| crystal | theory | remark | result |
|---|---|---|---|
| I41md TaAs(101) on Pmn21 Cu2MgSiS4(110) | r²SCAN+rVV10 | this method failed a lab check: work of separation | work of separation 0.72 J/m² |
| film of Cr₃Ga on AlN(101̄0) | DFT (r2SCAN) | - | interface energy 3.10 J/m² |
| GaSe on CdPSe3 | r²SCAN+rVV10 with HSE06 band edges | - | electron barrier from the lower sheet into the upper 0.498 eV |
| Dy₂O₃(110) covered by PtTe₂(0001) | r²SCAN+rVV10 | this method failed a lab check: work of separation | work of separation 0.49 J/m² |